Calculations on an O atom (bonded to 1 In, 1 Ga and 2 Zn; 2.96 Å from the defect) at an O vacancy holding one H (charge -1; as H on metal; the missing O was bonded to 1 Ga and 3 Zn; nearest metals Zn at 2.0 Å, Ga at 2.2 Å, Zn at 2.5 Å, Zn at 2.5 Å and Zn at 2.7 Å) in a-InGaZnO₄ (low density, 5.53 g/cc) with DFT-r2SCAN (remark: not checked against measurements; a learned potential made the glass; it may ionize in a larger cell; metals trap two of the electrons, and in HSE06 such forms are almost never as stable as charge +1; without the cell's charged background, about 0.2 eV higher per unit of positive charge; with the core hole its sign may differ) yield an initial-state O 1s binding-energy shift (relative to its element's mean in the defect-free film) of 0.64 eV and an initial-state O 1s binding-energy shift (relative to the same atom without the defect) of 0.32 eV.